First-principles data

According to MN15-L, As substituting for S (next to 3 W) in TaWS₂Se₂ [R3m, #160] (25% As-doped) has a near-Fermi-level density of states (DOS, window half-width ≈ 0.4 eV) of 0.522 states/eV per atom. At the DFT-LDA level, Pb substituting for Cu in Cu₃Sn [P6₃/mmc, #194] (1 in every 18 substituted) shows a near-Fermi-level density of states (DOS, window half-width ≈ 0.4 eV) of 0.271 states/eV per atom. At the GGA-PBEsol level, Ni₄Cu₃Zn [I4/mmm, #139] shows a near-Fermi-level density of states (DOS, window half-width ≈ 0.4 eV) of 1.343 states/eV per atom. According to r²SCAN, a neutral Hf-on-Ni antisite in HfTiNi2Ge4 [P4mm] (32-atom cell) has a near-Fermi-level density of states (DOS, window half-width ≈ 0.4 eV) of 0.528 states/eV per atom. At the r²SCAN level, CaCu₆Ge₂ [P4/mmm, #123] shows a near-Fermi-level density of states (DOS, window half-width ≈ 0.4 eV) of 0.293 states/eV per atom. According to GGA-PBEsol, W substituting for Pt in fluorite-type PtAl2 [Fm-3m] (1 in 8) has a near-Fermi-level density of states (DOS, window half-width ≈ 0.4 eV) of 0.471 states/eV per atom. According to GGA-PBEsol, Sn substituting for Sb in Ca₆NiSb₂ [P6̄2m, #189] (1 in every 12 substituted) has a near-Fermi-level density of states (DOS, window half-width ≈ 0.4 eV) of 0.619 states/eV per atom. At the HSE level, a neutral vacant O site in PbPdO₂ [Imma, #74] (supercell of 32 atoms) (remark: doubtful: the average over energy may be far from the value at the Fermi level itself, and can even change the other way) shows a near-Fermi-level density of states (DOS, window half-width ≈ 0.4 eV) of 0.008 states/eV per atom. According to GGA-PBEsol, PtPb₃Bi [P4₂/mnm, #136] has a near-Fermi-level density of states (DOS, window half-width ≈ 0.4 eV) of 0.424 states/eV per atom. At the r²SCAN+SOC level, Zr substituting for vanadium in Nb₂VMo [F4̄3m, #216] (1 in every 8 substituted) shows a near-Fermi-level density of states (DOS, window half-width ≈ 0.4 eV) of 1.187 states/eV per atom. At the r²SCAN level, Si substituting for As in Y8ZnAs3Te4 [R-3m] (1 in 6) shows a near-Fermi-level density of states (DOS, window half-width ≈ 0.4 eV) of 0.401 states/eV per atom. At the r²SCAN level, Hf substituting for Ta (site 1 of 2) in 6R-TaS₂ (1 in every 8 substituted) (remark: doubtful: the cells may differ in a second way, such as a distortion that only some of them made, so their differences needn't come from the stated change) shows a near-Fermi-level density of states (DOS, window half-width ≈ 0.4 eV) of 0.429 states/eV per atom. According to GGA-PBEsol, a neutral Zr vacancy (site 1 of 2) in Zr4NbN5 [R-3m] (30-atom cell) (remark: doubtful: the average over energy may be far from the value at the Fermi level itself, and can even change the other way) has a near-Fermi-level density of states (DOS, window half-width ≈ 0.4 eV) of 0.327 states/eV per atom. At the GGA-PBEsol level, a neutral W-on-Mo antisite (site 3 of 3) in W₇Mo₅ [Cmmm, #65] (supercell of 24 atoms) shows a near-Fermi-level density of states (DOS, window half-width ≈ 0.4 eV) of 0.555 states/eV per atom. According to HSE12, Ni substituting for Si in ThSiSe [I4/mmm] (1 in 10) (remark: doubtful) has a near-Fermi-level density of states (DOS, window half-width ≈ 0.4 eV) of 0.172 states/eV per atom. At the r²SCAN level, Ta substituting for Nb in Nb2Mn3Ge [R-3m] (25% Ta) shows a near-Fermi-level density of states (DOS, window half-width ≈ 0.4 eV) of 0.767 states/eV per atom, a spin polarisation of the electronic states near the Fermi level of 3.28 %, a total magnetization of the cell of 9.596 μB and a maximum site-projected spin moment of 2.188 μB.